DFT results

PBEsol run on BiLiO3 in R3c finished: calculated E_g = 0.81 eV [lab value: BiLiO3 (Pccn): optical gap = 1.8 eV (diffuse reflectance)]
r2SCAN run on AgEuTeF in P4/nmm, lattice fixed to that of EuAgSeF finished: calculated E_g = 0.66 eV